First-principles data

bare (-111) surface of monoclinic HfO2, surface Hf atom (bonded to 6 O, and to Cl of the adsorbate; 1.3 Å below the adsorbate-free surface's top heavy atom) beside the adsorbed product of the step MoO2Cl2 → MoO2Cl* + Cl*, adsorbate coverage of 0.76 per nm² | r2SCAN ΔSCF on r2SCAN+rVV10 geometries (remark: its lab check passed, but had no case like this; its calibration, in a metal, may not carry over; the product may have lower forms; less sure for a transition metal in a compound) | Hf 4f7/2 binding energy (referenced to the vacuum level of the adsorbate-free surface, calibrated to one measured line) 21.67 eV
β-Si3N4(0001) slab terminated by 6.0 OH and 6.0 NH per square nanometer of surface, Hf atom (bonded to 4 Cl, and to O of the surface) of intact adsorbed HfCl4, adsorbate coverage of 0.67 per nm² | HSE06 ΔSCF on r2SCAN+rVV10 geometries (remark: its lab check passed, but had no case like this; the surface is metastable, as it has a lower form; its calibration, in a metal, may not carry over; a bond of the surface opens; less sure for a transition metal in a compound) | Hf 4f7/2 binding energy (referenced to the vacuum level of the adsorbate-free surface, calibrated to one measured line) 22.88 eV
clean α-Al2O3(0001), Hf atom (bonded to 4 N, and to 3 O of the surface) of intact adsorbed Hf(NEtMe)4, adsorbate coverage of 0.73 per nm² | PBEsol ΔSCF on r2SCAN+rVV10 geometries (remark: its lab check passed, but had no case like this; its calibration, in a metal, may not carry over; less sure for a transition metal in a compound) | Hf 4f7/2 binding energy (referenced to the vacuum level of the adsorbate-free surface, calibrated to one measured line) 21.58 eV
α-cristobalite SiO2(101) with 4.9 Q³ silanols/nm², Hf atom (in C7H11HfN; bonded to N and 5 C, and to 2 O of the surface) of the adsorbed product of the step O-Hf(C5H5)(NMe2)2* + H → O-Hf(C5H5)(NMe2)* + HNMe2 (earlier: HfCp(NMe2)3 binds at O-H and loses NMe2 as HNMe2), adsorbate coverage of 0.61 per nm² | PBEsol ΔSCF on r2SCAN+rVV10 geometries (remark: its lab check passed, but had no case like this; its calibration, in a metal, may not carry over; the product may have lower forms; about the mean of a spin-split line; less sure for a transition metal in a compound) | Hf 4f7/2 binding energy (referenced to the vacuum level of the adsorbate-free surface, calibrated to one measured line) 20.62 eV
Ge(100)-(2×1):H,OH with one of each on every dimer and all OH along the same edge of the row, Hf atom (in C6H18HfN3; bonded to 3 N, and to O of the surface) of the adsorbed product of the step O-H* + Hf(NMe2)4 → O-Hf(NMe2)3* + HNMe2, adsorbate coverage of 0.78 per nm² | PBEsol ΔSCF on r2SCAN+rVV10 geometries (remark: its lab check passed, but had no case like this; its calibration, in a metal, may not carry over; the product may have lower forms; less sure for a transition metal in a compound) | Hf 4f7/2 binding energy (referenced to the vacuum level of the adsorbate-free surface, calibrated to one measured line) 19.60 eV
OH/4H-SiC(0001) (1 OH on every top-layer Si), Hf atom (in Cl3Hf; bonded to 3 Cl, and to 3 O of the surface) of the adsorbed product of the step O-H* + HfCl4 → O-HfCl3* + HCl, adsorbate coverage of 1.02 per nm² | HSE06 ΔSCF on r2SCAN+rVV10 geometries (remark: its lab check passed, but had no case like this; an idealized termination; its calibration, in a metal, may not carry over; the product may have lower forms; less sure for a transition metal in a compound) | Hf 4f7/2 binding energy (referenced to the vacuum level of the adsorbate-free surface, calibrated to one measured line) 21.80 eV
pristine W(110), Hf atom (in C10H10Hf; bonded to 8 C, and to 4 W of the surface) of reacted HfCp2Me2 (split into C10H10Hf (on W) and 2 × CH3 (on W)), adsorbate coverage of 0.88 per nm² | PBEsol ΔSCF on r2SCAN+rVV10 geometries (remark: its lab check passed, but had no case like this; its calibration, in a metal, may not carry over; other products may be lower; less sure for a transition metal in a compound) | Hf 4f7/2 core-level binding energy (CLBE, Fermi-level reference, aligned to one measured peak) 14.67 eV